{"formula": "Gd₂O₃", "sg": "P-3m1", "case": "lattice parameters set to La₂O₃ values", "xc": "PBEsol", "max. atomic spin moment ms [μ_B]": 6.786}
{"formula": "Co₂Ta₂VO₈", "sg": "C2/c", "xc": "r2SCAN", "max. atomic spin moment ms [μ_B]": 2.650}
{"formula": "Ta₄Fe₃Ni₉", "sg": "P-6m2", "xc": "PBE", "max. atomic spin moment ms [μ_B]": 0.590}
{"formula": "CrNbO₄", "sg": "Cmmm", "case": "ferromagnetic (010) planes stacked antiferromagnetically", "xc": "PBEsol+U", "max. atomic spin moment ms [μ_B]": 2.942}